r2SCAN+rVV10 run on C11H11CuNO7 in P-1 finished: unsigned quadrupole coupling constant (QCC) of Cu = 82.3 MHz, highest ν_NQR(Cu) = 41.6 MHz
r2SCAN meta-GGA run on La2YCu2Ga2 in R-3m finished: unsigned quadrupole coupling constant (QCC) of Ga = 25.2 MHz, highest ν_NQR(Ga) = 12.6 MHz
r2SCAN+rVV10 run on Na2BaZnSb2 in Pmc21 finished: unsigned quadrupole coupling constant (QCC) of Zn = 9.09 MHz, highest ν_NQR(Zn) = 2.44 MHz
r2SCAN meta-GGA run on Nb2PdPt9 in P4/mmm finished: unsigned quadrupole coupling constant (QCC) of Pd = 33.8 MHz, highest ν_NQR(Pd) = 10.1 MHz
r2SCAN meta-GGA run on BaCa2MgNi in P4/mmm finished: unsigned quadrupole coupling constant (QCC) of Mg = 12.9 MHz, highest ν_NQR(Mg) = 3.87 MHz, principal component of the electric field gradient at the nickel site = -4.44 ×10²¹ V/m², Ni quadrupolar asymmetry parameter ηQ = 0.00, unsigned quadrupole coupling constant (QCC) of Ni = 17.4 MHz, highest ν_NQR(Ni) = 8.69 MHz
r2SCAN meta-GGA run on Cr3GaN in P-4m2 finished: unsigned quadrupole coupling constant (QCC) of N = 0.303 MHz, highest ν_NQR(N) = 0.227 MHz
r2SCAN+U run on MnGaTeO6 in C2/c finished: unsigned quadrupole coupling constant (QCC) of Ga = 28.6 MHz, highest ν_NQR(Ga) = 14.8 MHz, principal component of the electric field gradient at the tellurium site = 7.89 ×10²¹ V/m², Te quadrupolar asymmetry parameter ηQ = 0.17
r2SCAN meta-GGA run on NaSbSeS in R3m finished: unsigned quadrupole coupling constant (QCC) of Sb = 12.9 MHz, highest ν_NQR(Sb) = 3.88 MHz, principal component of the electric field gradient at the selenium site = 1.46 ×10²¹ V/m², Se quadrupolar asymmetry parameter ηQ = 0.00, principal component of the electric field gradient at the sulfur site = -0.87 ×10²¹ V/m², S quadrupolar asymmetry parameter ηQ = 0.00